First-principles data

At the r2SCAN level, a Zn atom (neighbours O at 1.93, 1.98 and 2.02 Å; H at 1.69 Å; nearest metal Zn at 2.86 Å; 1.69 Å from the defect) at an O vacancy holding one H (charge 0; as H on metal; the missing O was bonded to 1 Ga and 2 Zn; nearest metals Zn at 1.2 Å, Ga at 1.7 Å, Zn at 2.5 Å, Zn at 3.3 Å and Ga at 3.4 Å) in amorphous Ga-Zn oxide (Ga:Zn = 1:2) (remark: not checked against measurements; a learned potential made the glass; it may ionize in a larger cell; the isotropic part lacks core polarization; this form is never the stable one in HSE06) shows an isotropic ⁶⁷Zn hyperfine coupling constant of 77.9 MHz, a zinc-67 principal hyperfine parameter A of smallest magnitude of 70.3 MHz, a ⁶⁷Zn hyperfine principal value (intermediate in magnitude) of 72.6 MHz and a zinc-67 principal hyperfine parameter A of largest magnitude of 90.7 MHz.